Computed values

Formula & Symmetry & Case & Functional & Remark & Result \\
\hline
ethylenediamine-mediated aqueous Si–N bond hydrolysis in the Si(NH2)2(OH)-NHSiH3 cluster model of SiN_x & - & 1 M etchant, 3 more waters treated explicitly, associative channel & r2SCAN-D4/SMD//B3LYP-D4 & this method missed its lab check; ωB97M-V's Si-N barriers are far below those from measured etch rates & maximum Gibbs energy rise from the reactants or any minimum to a later transition state at 25 °C 47.5 kJ/mol; log₁₀(k_TST/s⁻¹) per bond (25 °C, [etchant] = 1 M) 4.5 \\
zinc blende AlN with Zn on 6.25% of the cation sites and compensating vacancies on 2.08% of the N sites & - & stress-free, one quasi-random Al45Zn3N47 cell & r2SCAN+rVV10 & not checked against measurements & relative energy with respect to the wurtzite phase 28.2 meV per formula unit \\
elemental silicon (Si) & #227 & interstitial Au at the intrinsic stacking fault on (111), charge state +1 & r2SCAN (VASP) & - & Bader charge of Au at the lowest-energy site in the fault -1.0 e; minimum Au–Si separation for the most stable site within the fault 2.446 angstrom; QTAIM charge of Au at a site remote from the fault -0.9 e; minimum Au–Si distance far from the fault plane 2.447 angstrom \\
solid Ru(C6H8)(C6H6) (C6H8 has SMILES C1=CCCC=C1) & - & P212121 molecular crystal, primitive cell of 4 formula units & PBE0-D4//rev-vdW-DF2 & the same calculation in rev-vdW-DF2 missed its lab check on differences between like compounds; melting and decomposition are ignored; this method overstates metal-organics' vapor pressures, on average over tenfold; a very soft mode may overstate the entropy and pressure & log10 of the 25 °C saturation vapor pressure in Pa 1.3; log10 of the 50 °C saturation vapor pressure in Pa 2.4; log10 of the 100 °C saturation vapor pressure in Pa 4.2; log10 of the 150 °C saturation vapor pressure in Pa 5.5; T_sub(P_vap = 1 Torr) 316 K \\
clean Pt(111) slab & - & etch step NF3(g) → F (on 1 Pt) + NF2 (on 1 Pt) (NF3 breaking its N-F bond), surface unit cell of 1.07 nm² & RPBE//r2SCAN+rVV10 & not checked against measurements; its electronic state is in doubt & reaction barrier with respect to the adsorbed reactant 0.33 eV; transition state energy with respect to the separated reactants 0.82 eV; activation barrier in the reverse direction 1.37 eV; overall barrier (largest rise from any state to a later one) 0.82 eV \\
a-SiOC (9 at.% C, H-free, Si42C10O64 supercell) & - & one NH3 molecule & PBE0-D3(BJ) on r2SCAN+rVV10 geometries & not checked against measurements; the glass is a bond-switching model; for the intact gas, which may also react with the glass; in some cells a lower path may be missing & energy barrier for permeation from the gas phase to the highest saddle point on the most favourable path through the glass, median across 5 simulation cells 0.26 eV; median E_a for diffusion (highest transition state on the easiest route through the glass vs. the most stable site, n = 5 cells) 1.53 eV \\
aqueous-phase deprotonation [Co(NH3)5(H2O)]³⁺ → [Co(NH3)5(OH)]²⁺ + H⁺ & - & - & DLPNO-CCSD(T)/CBS//B3LYP-D4 plus ωB97M-V/SMD solvation with no outer waters and a literature proton hydration energy & the same calculation in ωB97M-V/SMD missed its lab check; the method's mean absolute error on like measurements is 4.4 log units & pKa value at 25 °C 1.7 \\
glassy InGaZnO4 & - & O atom (bonded to 1 In, 1 Ga and 2 Zn; 3.55 Å from the defect) at an O vacancy holding two H (charge +2; as one H on metal and a hydroxyl; the missing O was bonded to 1 In, 1 Ga and 1 Zn; nearest metals Ga at 1.8 Å, In at 2.4 Å, Zn at 2.5 Å, Zn at 3.0 Å and Ga at 3.6 Å) & r2SCAN meta-GGA & such values missed their lab check; a learned potential made the glass & C_Q(¹⁷O) 1.75 MHz; η (EFG) 0.52 \\
reaction SiH2I2* → SiHI2* + H* on Si-terminated ZrSi2(021) (axes c < a < b) & - & - & harmonic transition-state theory on RPBE//rev-vdW-DF2 & no saddle, as the path falls straight to the products; further bonds break past the saddle; the reactant is unbound in this method, so this means little & 200 °C forward rate constant, log10(k/s⁻¹) 12.2; 300 °C forward rate constant, log10(k/s⁻¹) 12.2; 400 °C forward rate constant, log10(k/s⁻¹) 12.2 \\
2×1-reconstructed clean Ge(001) & - & reaction GeH4(g) → GeH3* + H* (dissociative adsorption; GeH3 goes to the Ge atom and H to the Ga atom) at the two atoms of one dimer (bare Ge and bare Ga), surface cell area 2.56 nm² & rev-vdW-DF2//r2SCAN+rVV10 & r2SCAN+rVV10 missed its lab check on barriers; a lower path may exist & activation energy with respect to the adsorbed reactant 0.86 eV; E_TS relative to separated reactants 0.55 eV; ΔE‡_rev 1.40 eV; overall energy barrier (largest rise from any state to a later one) 0.86 eV \\
the reaction CH3CH2CH2* → CH3CH2CH* + H* on Si-terminated TaSi2(10-12) & - & - & r2SCAN+rVV10//rev-vdW-DF2 & not checked against measurements & reaction energy with each species adsorbed separately 0.18 eV \\
metallic silver (Ag) & #225 & Sc on Ag's site at the top of the slip by 1/6[11-2] on (111) & PBEsol on r2SCAN geometries & not checked against measurements & E_seg at the site nearest the fault plane, negative for binding -0.009 eV \\